Computed values

Ge2 Pt1 Yb1 (Immm, no. 71) | DFT-r2SCAN | unscreened plasma frequency 2.77 eV | Fermi-surface rms average of v$_F$ 3.28 ×10⁵ m/s | ρ$_0$ × λ 23.0 ×10⁻¹⁶ Ω m² | smallest principal plasma frequency 2.03 eV | maximum plasma frequency 3.74 eV | electrical resistivity times electron mean free path (ρ·λ) for transport along the best axis 13.5 ×10⁻¹⁶ Ω m²